Calculated properties

Calculations on a Ga atom (with a share of the trapped electrons; neighbours O at 1.90, 1.92 and 1.93 Å; nearest metal Ga at 2.54 Å; 1.48 Å from the defect) at an O vacancy (charge 0; the missing O was bonded to 2 Ga and 1 Zn; nearest metals Ga at 1.5 Å, Ga at 1.7 Å, Zn at 2.0 Å, Zn at 3.5 Å and Ga at 3.6 Å) in amorphous mixed oxide of indium, gallium and zinc in the atomic proportions 1:1:2 with DFT (r2SCAN) (remark: not checked against measurements; a learned potential made the glass; with the core hole its sign may differ) yield a Ga 1s binding energy shift without final-state effects, relative to the Ga average in the defect-free film of 0.28 eV and a Ga 1s binding energy shift without final-state effects, relative to the same atom in the absence of the defect of 0.24 eV.
Calculations on a Ga atom (bonded to 4 O; 3.22 Å from the defect) at an O vacancy holding one H (charge +1; as H on metal; the missing O was bonded to 1 Ga and 3 Zn; nearest metals Ga at 1.8 Å, Zn at 2.0 Å, Zn at 2.5 Å, Zn at 2.7 Å and Ga at 3.2 Å) in amorphous Ga-Zn oxide (Ga:Zn = 1:5) with DFT (r2SCAN) (remark: not checked against measurements; a learned potential made the glass; without the cell's charged background, about 0.2 eV higher per unit of positive charge; with the core hole its sign may differ) yield a Ga 1s binding energy shift without final-state effects, relative to the Ga average in the defect-free film of 0.33 eV and a Ga 1s binding energy shift without final-state effects, relative to the same atom in the absence of the defect of 0.39 eV.
With DFT (r2SCAN), we obtain for a Ga atom (neighbours O at 1.85, 1.86, 1.88, 1.89 and 2.33 Å; nearest metal Ga at 2.89 Å) in amorphous In-Ga-Zn oxide (In:Ga:Zn = 1:3:2) (defect-free, quenched sample 8) (remark: not checked against measurements; a learned potential made the glass) a Ga 1s binding energy shift without final-state effects, relative to the Ga average in the defect-free film of -0.06 eV.
With DFT (r2SCAN), we obtain for a Ga atom (bonded to 4 O; 3.80 Å from the defect) at interstitial H (charge -1; as H on metal; nearest metals Ga at 1.6 Å, Ga at 2.5 Å, Zn at 2.7 Å, Ga at 2.8 Å and Zn at 3.0 Å) in a-GaZnO (Ga:Zn = 1:1) (remark: not checked against measurements; a learned potential made the glass; usually not the lowest form at this charge; includes a lasting rearrangement of the glass; without the cell's charged background, about 0.2 eV higher per unit of positive charge; with the core hole its sign may differ) a Ga 1s binding energy shift without final-state effects, relative to the Ga average in the defect-free film of -0.07 eV and a Ga 1s binding energy shift without final-state effects, relative to the same atom in the absence of the defect of -0.07 eV.